Simulation summary

* WReO6 in P4/mmm, -1.5% biaxial strain in the (110) plane: DFT (PBE) relative change in the (110) interplanar spacing 1.181 %
* HfGeSi2O8 in I-4m2, +2% biaxial strain in the (110) plane: DFT (PBEsol) relative change in the (110) interplanar spacing -2.251 %
* α-Ta5Si3 in I4/mcm, -2% biaxial strain in the (110) plane: DFT (PBE) relative change in the (110) interplanar spacing 1.423 %
* Co$_2$PtPd in P4mm, no. 99, ε$_{biax}$ = -2.4% in the (110) plane: DFT (PBE) relative change in the (110) interplanar spacing 2.639 %
* Sc$_5$In$_2$N$_7$ in I4/mmm, no. 139, ε$_{biax}$ = -2% in the (110) plane: DFT (PBE) relative change in the (110) interplanar spacing 1.443 %
* Ba$_2$SnTiO$_6$ in P4/mmm, no. 123, ε$_{biax}$ = -0.5% in the (110) plane: DFT (PBE) relative change in the (110) interplanar spacing 0.291 %
* CoNiAl2 in P4/mmm, -2.4% biaxial strain in the (110) plane: DFT (PBE) relative change in the (110) interplanar spacing 4.124 %
* Li$_4$BaN$_2$ in I4$_1$/amd, no. 141, ε$_{biax}$ = +1% in the (110) plane: DFT (PBEsol) relative change in the (110) interplanar spacing -0.982 %
* LaEuP$_2$O$_8$ in I$\bar{4}$m2, no. 119, ε$_{biax}$ = -1% in the (110) plane: DFT (PBEsol) relative change in the (110) interplanar spacing 1.532 %
* IrO2 in P42/mnm, +1% biaxial strain in the (110) plane: DFT (PBE) relative change in the (110) interplanar spacing -0.513 %
* BaMnAu2 in #123, (110)-plane biaxial strain: +1%: DFT (PBEsol) relative change in the (110) interplanar spacing -0.802 %
* Cs$_3$TaO$_8$ in I$\bar{4}$2m, no. 121, ε$_{biax}$ = -1.5% in the (110) plane: r2SCAN meta-GGA relative change in the (110) interplanar spacing 1.504 %
* HfTiO4 in P-421m, -2.4% biaxial strain in the (110) plane: DFT (PBE) relative change in the (110) interplanar spacing 0.875 %
* t-HfO$_2$, ε$_{biax}$ = +3% in the (110) plane: DFT (PBE) relative change in the (110) interplanar spacing -1.190 %
* AlCu in P4/mmm, no. 123, ε$_{biax}$ = +1% in the (110) plane: DFT (PBE) relative change in the (110) interplanar spacing -0.557 %
* TiVO4 in I-4m2, -1% biaxial strain in the (110) plane: DFT (PBEsol) relative change in the (110) interplanar spacing 1.039 %
* Zn$_2$SSe in P$\bar{4}$m2, no. 115, ε$_{biax}$ = +1.5% in the (110) plane: DFT (PBE) relative change in the (110) interplanar spacing -1.694 %
* BaSrHf2O6 in P4/mmm, +1.6% biaxial strain in the (110) plane: DFT (PBEsol) relative change in the (110) interplanar spacing -1.063 %
* Si$_2$GeSn in P$\bar{4}$m2, no. 115, ε$_{biax}$ = +0.5% in the (110) plane: r2SCAN meta-GGA relative change in the (110) interplanar spacing -0.384 %
* L10 NiFe in P4/mmm, +3% biaxial strain in the (110) plane: DFT (PBEsol) relative change in the (110) interplanar spacing -4.039 %
* TaNb$_2$WRu$_2$ in P4mm, no. 99, ε$_{biax}$ = +0.75% in the (110) plane: r2SCAN meta-GGA relative change in the (110) interplanar spacing -0.774 %
* NbZrO$_4$ in P$\bar{4}$m2, no. 115, ε$_{biax}$ = -0.5% in the (110) plane: DFT (PBE) relative change in the (110) interplanar spacing 0.280 %
* tetragonal TiRh, ε$_{biax}$ = -3% in the (110) plane: DFT (PBE) relative change in the (110) interplanar spacing 3.848 %
* AlInB$_2$Sb$_4$ in P$\bar{4}$m2, no. 115, ε$_{biax}$ = -2% in the (110) plane: DFT (PBE) relative change in the (110) interplanar spacing 1.900 %